Task: estimate the r2SCAN+rVV10 result for AlCrTe4 (P2/m).
Answer: elastic constant (C44) 21.4 GPa, elastic constant (C55) 4.6 GPa, elastic constant (C66) 2.4 GPa, elastic constant (C15) 0.2 GPa, elastic constant (C25) 0.8 GPa and elastic constant (C35) -10.2 GPa

Q: What does DFT (r2SCAN) give for Mo2Cr3B4 (P21/c)?
A: The elastic constant (C11) is 550 GPa, the elastic constant (C12) is 189 GPa, the elastic constant (C13) is 192 GPa, the elastic constant (C22) is 534 GPa, the elastic constant (C23) is 174 GPa and the elastic constant (C33) is 465 GPa.

Task: estimate the DFT (r2SCAN) result for SrZnAs2O7 (P21/c).
Answer: elastic constant (C46) -9.0 GPa

Task: estimate the r2SCAN+U result for Sr16Mn8O29 (P1).
Answer: elastic constant (C44) 75.5 GPa, elastic constant (C55) 68.8 GPa, elastic constant (C66) 67.9 GPa, elastic constant (C14) 3.3 GPa, elastic constant (C15) 2.2 GPa and elastic constant (C16) -8.6 GPa

Task: estimate the r2SCAN+rVV10 result for Hf(SeO3)2 (R3).
Answer: elastic constant (C11) 87.8 GPa, elastic constant (C12) 22.8 GPa, elastic constant (C13) 12.8 GPa, elastic constant (C33) 30.3 GPa, elastic constant (C44) 15.2 GPa and elastic constant (C14) 4.0 GPa

Task: estimate the r2SCAN+rVV10 result for Te2SeO7 (Pmn21).
Answer: elastic constant (C11) 62.3 GPa, elastic constant (C12) 36.1 GPa, elastic constant (C13) 20.7 GPa, elastic constant (C22) 53.9 GPa, elastic constant (C23) 19.9 GPa and elastic constant (C33) 50.4 GPa

Q: What does DFT (r2SCAN) give for Y2ZrNiCu2Al3 (Amm2)?
A: The elastic constant (C11) is 123 GPa, the elastic constant (C12) is 92.7 GPa, the elastic constant (C13) is 87.1 GPa, the elastic constant (C22) is 150 GPa, the elastic constant (C23) is 57.7 GPa and the elastic constant (C33) is 165 GPa.

Q: What does r2SCAN+rVV10 give for YBi3S6 (P21/m)?
A: The elastic constant (C46) is 4.7 GPa.

Task: estimate the DFT (r2SCAN) result for La5MgIn4 (P4/mmm).
Answer: elastic constant (C11) 57.9 GPa, elastic constant (C12) 39.0 GPa, elastic constant (C13) 41.3 GPa, elastic constant (C33) 57.5 GPa, elastic constant (C44) 38.6 GPa and elastic constant (C66) 35.9 GPa

Q: What does DFT (r2SCAN) give for MgAuO2 (P-1)?
A: The elastic constant (C45) is -25.6 GPa, the elastic constant (C46) is -15.9 GPa and the elastic constant (C56) is 22.9 GPa.

Task: estimate the DFT (r2SCAN) result for La3Au8Ga3 (C2/m).
Answer: elastic constant (C11) 124 GPa, elastic constant (C12) 79.1 GPa, elastic constant (C13) 66.8 GPa, elastic constant (C22) 155 GPa, elastic constant (C23) 83.9 GPa and elastic constant (C33) 148 GPa

Task: estimate the DFT (r2SCAN) result for CrMoN2 (P63/mmc).
Answer: elastic constant (C11) 529 GPa, elastic constant (C12) 156 GPa, elastic constant (C13) 117 GPa, elastic constant (C33) 611 GPa and elastic constant (C44) 122 GPa

Task: estimate the DFT (r2SCAN) result for Ti5TaRu6 (Immm).
Answer: elastic constant (C44) 98.0 GPa, elastic constant (C55) 164 GPa and elastic constant (C66) 97.6 GPa

Q: What does r2SCAN+rVV10 give for barićite (Mg3(PO4)2·8H2O)?
A: The elastic constant (C46) is -0.3 GPa.

Task: estimate the DFT (r2SCAN) result for LaAgAu4 (F-43m).
Answer: elastic constant (C11) 145 GPa, elastic constant (C12) 100 GPa and elastic constant (C44) 19.9 GPa

Q: What does DFT (r2SCAN) give for Y2NiPd (P21/m)?
A: The elastic constant (C44) is 31.9 GPa, the elastic constant (C55) is 27.4 GPa, the elastic constant (C66) is 38.7 GPa, the elastic constant (C15) is -4.8 GPa, the elastic constant (C25) is 1.4 GPa and the elastic constant (C35) is -2.2 GPa.

Task: estimate the DFT (r2SCAN) result for BaMg3Ge2 (C2/m).
Answer: elastic constant (C11) 89.3 GPa, elastic constant (C12) 22.8 GPa, elastic constant (C13) 20.6 GPa, elastic constant (C22) 91.9 GPa, elastic constant (C23) 29.3 GPa and elastic constant (C33) 79.6 GPa

Task: estimate the DFT (r2SCAN) result for RbB3N2H12 (P21/c).
Answer: elastic constant (C46) -0.8 GPa

Q: What does DFT (r2SCAN) give for Ca8AgAl2 (Immm)?
A: The elastic constant (C11) is 50.2 GPa, the elastic constant (C12) is 18.4 GPa, the elastic constant (C13) is 17.7 GPa, the elastic constant (C22) is 36.5 GPa, the elastic constant (C23) is 15.7 GPa and the elastic constant (C33) is 45.2 GPa.

Task: estimate the DFT (r2SCAN) result for Y3NiGe3 (C2/m).
Answer: elastic constant (C11) 175 GPa, elastic constant (C12) 52.6 GPa, elastic constant (C13) 32.9 GPa, elastic constant (C22) 179 GPa, elastic constant (C23) 68.1 GPa and elastic constant (C33) 171 GPa

Task: estimate the DFT (r2SCAN) result for ScRhCuSn (F-43m).
Answer: elastic constant (C11) 166 GPa, elastic constant (C12) 128 GPa and elastic constant (C44) 66.3 GPa

Q: What does DFT (r2SCAN) give for Ba2Mg3In4Al (P-4m2)?
A: The elastic constant (C11) is 65.9 GPa, the elastic constant (C12) is 16.1 GPa, the elastic constant (C13) is 29.2 GPa, the elastic constant (C33) is 62.7 GPa, the elastic constant (C44) is 25.5 GPa and the elastic constant (C66) is 25.2 GPa.

Task: estimate the DFT (r2SCAN) result for Mg4Ir2In5 (P2/m).
Answer: elastic constant (C46) 3.8 GPa

Task: estimate the DFT (r2SCAN) result for Zr4FeAg (P4/mcc).
Answer: elastic constant (C11) 131 GPa, elastic constant (C12) 114 GPa, elastic constant (C13) 68.2 GPa, elastic constant (C33) 142 GPa, elastic constant (C44) 26.8 GPa and elastic constant (C66) 22.1 GPa

Task: estimate the r2SCAN+U result for YBiCr2O6 (R3).
Answer: elastic constant (C11) 319 GPa, elastic constant (C12) 151 GPa, elastic constant (C13) 97.4 GPa, elastic constant (C33) 173 GPa, elastic constant (C44) 99.0 GPa and elastic constant (C14) -13.6 GPa

Q: What does DFT (r2SCAN) give for MnPdRhS4 (Imma)?
A: The elastic constant (C11) is 128 GPa, the elastic constant (C12) is 80.6 GPa, the elastic constant (C13) is 86.7 GPa, the elastic constant (C22) is 163 GPa, the elastic constant (C23) is 91.1 GPa and the elastic constant (C33) is 130 GPa.

Q: What does DFT (r2SCAN) give for MnCu2Au2 (C2/m)?
A: The elastic constant (C11) is 197 GPa, the elastic constant (C12) is 127 GPa, the elastic constant (C13) is 109 GPa, the elastic constant (C22) is 169 GPa, the elastic constant (C23) is 130 GPa and the elastic constant (C33) is 183 GPa.

Task: estimate the DFT (r2SCAN) result for Mg2Zr5O12 (P-1).
Answer: elastic constant (C11) 258 GPa, elastic constant (C12) 158 GPa, elastic constant (C13) 134 GPa, elastic constant (C22) 271 GPa, elastic constant (C23) 137 GPa and elastic constant (C33) 275 GPa

Task: estimate the DFT (r2SCAN) result for ScZrCo2 (P4/mmm).
Answer: elastic constant (C11) 213 GPa, elastic constant (C12) 80.0 GPa, elastic constant (C13) 69.9 GPa, elastic constant (C33) 226 GPa, elastic constant (C44) 67.7 GPa and elastic constant (C66) 79.3 GPa

Q: What does DFT (r2SCAN) give for Sc3Mg2Ga4 (C2/m)?
A: The elastic constant (C11) is 102 GPa, the elastic constant (C12) is 57.9 GPa, the elastic constant (C13) is 31.0 GPa, the elastic constant (C22) is 143 GPa, the elastic constant (C23) is 46.4 GPa and the elastic constant (C33) is 145 GPa.

Task: estimate the r2SCAN+rVV10 result for BaSrAs6 (Cm).
Answer: elastic constant (C46) 2.1 GPa

Q: What does DFT (r2SCAN) give for LaYGa4 (P6/mmm)?
A: The elastic constant (C11) is 180 GPa, the elastic constant (C12) is 47.9 GPa, the elastic constant (C13) is 33.4 GPa, the elastic constant (C33) is 123 GPa and the elastic constant (C44) is 57.8 GPa.